Calculations on the model's only Ta atom bonded to five N, one Hf and one Ta in the electrode in a stack of (001)-oriented monoclinic HfO2 between (001)-oriented TaN electrodes with PBEsol on r2SCAN geometries (remark: atoms' shifts narrowly missed their lab check; one small model of the interface; the stack has a lower, rebuilt form) yield an initial-state Ta 4f binding-energy shift (relative to the mean line inside the electrode) of -0.17 eV.